We ran PBEsol on HSE06 geometries on a substitutional cadmium atom (Cd_C) in cubic diamond (C) (charge +1, spin 3/2, about Td symmetry, nucleus: C with 3 C at 1.49 Å and 1 Cd at 1.92 Å, with the most spin, mean of 4 alike) and found that its isotropic HFCC for ¹³C is 9.97 MHz, its anisotropic ¹³C HFC A_aniso (A∥ = A_iso + 2A_aniso) is 15.0 MHz and its Voronoi spin population of the atom is 0.375 electrons. When silicon-site platinum (Pt_Si) in 3C-CSi (space group F4̄3m, no. 216) (3C polytype, charge +1, spin 1/2, about C1 symmetry, nucleus: C with 3 Si at 1.86 to 1.89 Å and 1 Pt at 2.03 Å, 2.03 Å from the atom with the most spin) is calculated with PBEsol on HSE06 geometries, the isotropic HFCC for ¹³C is 12.3 MHz, the anisotropic ¹³C HFC A_aniso (A∥ = A_iso + 2A_aniso) is 15.6 MHz and the Voronoi spin population of the atom is 0.161 electrons.